DFT results

Task: estimate the r2SCAN+rVV10 result for I-42d CuAlS2(101) on I4/mmm Cs2HgO2(110).
Answer: work of interfacial separation 0.716 J/m², minimum atom–atom distance between film and substrate 1.72 Å and interface dipole 1.78 eV